First-principles data

BaMg2CrH8 (P-3m1)
functional: r2SCAN
theoretical least direct gap: 0.42 eV

Rb3TbY2Te6 (C2/m)
functional: r2SCAN+rVV10
nearest neighbours (Y–Te): 3.10 Å
nearest neighbours (Tb–Te): 3.11 Å
nearest neighbours (Rb–Te): 3.61 Å